Calculated properties

WAl5 (R-3c, rhombohedral); r2SCAN; cell volume per atom: 15 A^3/atom